Calculated properties

## Au₃Al₂ intermetallic in Pnma, No. 62, (100) surface plane, slab thickness = 6.0 Å
DFT-HSE06 results
remark: doubtful: it includes the strain energy of another functional's geometry
surface formation energy: 1.07 J m-2

## V₄W₃Cr intermetallic in P4/mmm, No. 123, (110) surface plane, slab thickness = 6.4 Å
DFT-PBEsol results
surface formation energy: 3.26 J m-2

## nickel tin antimonide (NiSnSb) in R-3m, No. 166, (0001) surface plane, slab thickness = 14.1 Å
DFT-HSE06 results
remark: doubtful: it includes the strain energy of another functional's geometry
surface formation energy: 0.44 J m-2

## Cs2PbBrI3 in Immm, (100) surface, 8.8 Å film
DFT-HSE06 results
surface formation energy: 0.11 J m-2

## barium zinc oxide in Pna2₁, No. 33, (010) surface plane, slab thickness = 7.3 Å
DFT-HSE06 results
surface formation energy: 0.52 J m-2

## MgHN in Ama2, No. 40, (110) surface plane, slab thickness = 5.3 Å
mBEEF results
surface formation energy: 1.00 J m-2

## rhodium molybdenum oxide (Rh₂MoO₆) in P4₂/mnm, No. 136, (001) surface plane, slab thickness = 13.5 Å
DFT (LDA) results
remark: doubtful: it includes the strain energy of another functional's geometry
surface formation energy: 1.93 J m-2

## KAsF6 in C2/m, (001) surface, 12.6 Å film
MACE-MPA-0+D3(BJ) (machine-learned potential) results
surface formation energy: 0.18 J m-2

## Ti₃Pd₄ intermetallic in I4/mmm, No. 139, (001) surface plane, slab thickness = 10.2 Å
MEAM (force field) results
surface formation energy: 2.75 J m-2

## cobalt phosphosulphide in P2₁/c, No. 14, (010) surface plane, slab thickness = 5.3 Å
DFT-PBEsol results
surface formation energy: 1.62 J m-2

## Ti₂Au intermetallic in I4/mmm, No. 139, (001) surface plane, slab thickness = 16.7 Å
r2SCAN+rVV10 results
remark: doubtful: it includes the strain energy of another functional's geometry
surface formation energy: 3.15 J m-2

## HfNb2Mo in P4/mmm, (110) surface, 4.6 Å film
TM results
remark: doubtful: it includes the strain energy of another functional's geometry
surface formation energy: 2.47 J m-2

## ruthenium bismuth oxide (Ru₂BiO₆) in P-31m, No. 162, (11-20) surface plane, slab thickness = 7.8 Å
BLYP results
remark: doubtful: it includes the strain energy of another functional's geometry
surface formation energy: 0.94 J m-2

## PtCu₂ intermetallic in P-3m1, No. 164, (10-10) surface plane, slab thickness = 11.6 Å
EAM (force field) results
surface formation energy: 2.31 J m-2

## MoNi₅ intermetallic in Cmmm, No. 65, (100) surface plane, slab thickness = 3.6 Å
DFT-HSE06 results
remark: doubtful: it includes the strain energy of another functional's geometry
surface formation energy: 2.51 J m-2

## ruthenium platinum oxide (RuPtO₄) in P2₁/c, No. 14, (010) surface plane, slab thickness = 6.7 Å
DFT-PBEsol results
surface formation energy: 1.63 J m-2